1. amorphous In-Ga-Zn oxide (In:Ga:Zn = 2:1:2), O atom (bonded to 1 In and 3 Ga at 1.86 to 2.24 Å), defect-free, quenched sample 2: HSE06 on r2SCAN geometries (remark: such values missed their lab check; a learned potential made the glass) quadrupole coupling C_Q of ¹⁷O -2.03 MHz
2. amorphous InGaZnO4 generated with a cooling rate of 3 K/ps, O atom (bonded to 1 In and 2 Ga; 3.73 Å from the defect) at interstitial H (charge +1; as a hydroxyl; nearest metals Zn at 2.4 Å, Zn at 2.5 Å, In at 2.6 Å, In at 2.8 Å and Ga at 3.3 Å): r2SCAN meta-GGA (remark: such values missed their lab check; a learned potential made the glass) quadrupole coupling C_Q of ¹⁷O 6.05 MHz, field-gradient asymmetry η 0.08
3. amorphous In-Ga-Zn oxide (In:Ga:Zn = 1:4:1), O atom (bonded to 4 Ga; 3.60 Å from the defect) at an O vacancy holding one H (charge -1; as H on metal; the missing O was bonded to 3 Ga; nearest metals Ga at 1.8 Å, Ga at 2.2 Å, Ga at 2.4 Å, Ga at 2.8 Å and Zn at 3.2 Å): r2SCAN meta-GGA (remark: such values missed their lab check; a learned potential made the glass; it may ionize in a larger cell; metals trap two of the electrons, and in HSE06 such forms are almost never as stable as charge +1) quadrupole coupling C_Q of ¹⁷O 2.70 MHz, field-gradient asymmetry η 0.30
4. amorphous In-Ga oxide (In:Ga = 1:1), O atom (bonded to 1 In and 2 Ga; 3.40 Å from the defect) at interstitial H (charge +1; as a hydroxyl; nearest metals In at 2.7 Å, Ga at 2.7 Å, In at 2.7 Å, Ga at 2.8 Å and In at 2.9 Å): LAK on r2SCAN geometries (remark: such values missed their lab check; a learned potential made the glass; includes a lasting rearrangement of the glass) quadrupole coupling C_Q of ¹⁷O 5.10 MHz